Computed values

Ba4Cd3Pt in Im-3m, no. 229 by r2SCAN+rVV10 => magnetic moment per atom 0.00 Bohr magnetons per atom